First-principles data

Compound & Symmetry & System & Theory & Band gap by PBEsol+U+V [eV] \\
\hline
V$_2$Ba$_3$O$_7$ & I4/mmm & element: V & PBEsol+U+V (U and V by linear response) & 1.88 \\